Calculated properties

At the WC level, PbHfSe₃ [Amm2, no. 38] (remark: doubtful: it includes the strain energy of another functional's geometry) shows a formation energy of -0.79 eV per atom.
According to HSE06+D3(BJ), W3S4Se2 [P3m1] (remark: doubtful: it includes the strain energy of another functional's geometry) has a formation energy of -0.83 eV per atom.
According to MS2, Mo₄InAlC₂ [P6̄m2, no. 187] (remark: doubtful: it includes the strain energy of another functional's geometry) has a formation energy of -0.05 eV per atom.
According to rVV10, C₈H₉FN₂O₃ [P1̄, no. 2] has a formation energy of -0.48 eV per atom.
At the LAK level, Cs₃NbO₄ [Imm2, no. 44] shows a formation energy of -2.46 eV per atom.
According to LAK, RuRhFe2P4 [Pm] (remark: doubtful: it includes the strain energy of another functional's geometry) has a formation energy of -0.33 eV per atom.
According to DFT-PBEsol, Ca4BiS2Cl [I4/mmm] has a formation energy of -1.75 eV per atom.
At the DFT (LDA) level, Cu₂CaGeTe₄ [I4̄, no. 82] (remark: doubtful: it includes the strain energy of another functional's geometry) shows a formation energy of -0.21 eV per atom.
At the DFT-PBEsol level, CuAlO₂ [R3m, no. 160] shows a formation energy of -1.70 eV per atom.
According to PET-OMat-S (machine-learned potential), NpNi₂ [R3̄m, no. 166] (remark: doubtful: it relaxed to a cell whose proportions differ from the given one's by over 8%) has a formation energy of -0.15 eV per atom.
At the DFT-r2SCAN level, In₂TiCl₆ [P3̄m1, no. 164] (remark: doubtful: it includes the strain energy of another functional's geometry) shows a formation energy of -1.48 eV per atom.
According to DFT-r2SCAN, CsRbIrCl₄Br₂ [I4̄m2, no. 119] has a formation energy of -1.40 eV per atom.
According to TPSS, TaMoCN [R3̄m, no. 166] (remark: doubtful: it includes the strain energy of another functional's geometry) has a formation energy of -0.45 eV per atom.
According to DFT-HSE06, BaSr2S3 [C2/c] has a formation energy of -2.31 eV per atom.
According to DFT (LDA), Y₆OsO₁₂ [R3̄, no. 148] (remark: doubtful: it includes the strain energy of another functional's geometry) has a formation energy of -3.42 eV per atom.
At the DFT-PBEsol level, Nb₂GaC [R3̄m, no. 166] shows a formation energy of -0.54 eV per atom.